Simulation summary

## AgAuMg₂ (P4/mmm)
DFT-HSE06 results
remark: doubtful: it includes the strain energy of another functional's geometry
E − E(Fm3̄m): 15.83 meV atom⁻¹

## HfGe (P63/mmc), started as wurtzite
DFT-HSE06 results
remark: doubtful: it includes the strain energy of another functional's geometry
E − E(Fm3̄m): 396.7 meV atom⁻¹

## AuSr₂Sb (P4/mmm)
PBEsol+D3(BJ) results
remark: doubtful: it includes the strain energy of another functional's geometry
E − E(Fm3̄m): 75.47 meV atom⁻¹

## InNi₂Mg (P4/mmm)
WC results
remark: doubtful: it includes the strain energy of another functional's geometry
E − E(Fm3̄m): 20.69 meV atom⁻¹

## IrSn2 (I4/mcm)
RPA@r2SCAN results
E − E(Fm3̄m): 32.97 meV atom⁻¹

## AlCu₃ (I4/mmm)
LDA (VWN) results
remark: doubtful: it includes the strain energy of another functional's geometry
E − E(Fm3̄m): -20.78 meV atom⁻¹

## Rb₂O (R3̄m)
SevenNet-l3i5 (machine-learned potential) results
E − E(Fm3̄m): -14.71 meV atom⁻¹

## HfSrF₆ (R3̄m)
rev-vdW-DF2 results
E − E(Fm3̄m): -1.14 meV atom⁻¹

## HfPd2Al (I4/mmm)
DFT-HSE06 results
remark: doubtful: it includes the strain energy of another functional's geometry
E − E(Fm3̄m): 1.72 meV atom⁻¹

## AuBa₂As (R3̄m)
LDA (VWN) results
remark: doubtful: it includes the strain energy of another functional's geometry
E − E(Fm3̄m): 115.3 meV atom⁻¹

## Sr2AuAs (R3m)
DFT-HSE06 results
remark: doubtful: it includes the strain energy of another functional's geometry
E − E(Fm3̄m): 66.76 meV atom⁻¹

## AuSr₂P (R3̄m)
DFT (LDA) results
remark: doubtful: it includes the strain energy of another functional's geometry
E − E(Fm3̄m): 88.84 meV atom⁻¹

## TiCu2Ga (P4/mmm)
DFT-HSE06 results
remark: doubtful: it includes the strain energy of another functional's geometry
E − E(Fm3̄m): 131.4 meV atom⁻¹

## vacancy-ordered double perovskite HfCs₂Br₆ (Fm3̄m), started as I4/m
DFT-PBEsol results
E − E(Fm3̄m): -0.02 meV atom⁻¹